Computed values

(11-20)-oriented LiGeBiTe3 surface (P3m1, trigonal), 4.3 Å thin film; DFT (PBEsol); specific surface energy 0.27 J m⁻²